| crystal | space group | case | method | result |
|---|---|---|---|---|
| triclinic IrSnSe4 | P-1, #2 | - | r2SCAN+D3(BJ) | electronic density of states near the Fermi level (within about 0.4 eV) 0.593 states/eV per atom |
| triclinic ScAsS3Se | P1, #1 | - | MGGAC | calculated direct band gap 1.602 eV |
| HfMoGe | Pnma | +0.5% uniaxial strain along [010] | HISS | average volume per atom 16.9 Å^3/atom |
| tetragonal Mg3CuAg2 | P4/mmm, #123 | - | DFT (r2SCAN) | product of resistivity and electron mean free path along the c direction 10.01 10⁻¹⁶ Ω m² |
| rhombohedral Ta3Mo4 | R-3m, #166 | - | EAM (force field) | average volume per atom 16.6 Å^3/atom |
| Rb2CrBr4 | I4/mmm | - | hybrid DFT (HSE06) | lowest Γ-point phonon frequency excluding acoustic modes (imaginary reported as negative) 34.31 cm^-1 |
| FeSi-type ruthenium monosilicide | - | (111)-plane biaxial strain: -3% | GAM | average volume per atom 12.0 Å^3/atom |
| trigonal CaH2CdO2Cl2 | P3m1, #156 | - | BEEF-vdW | electron effective mass m* 0.52 mₑ |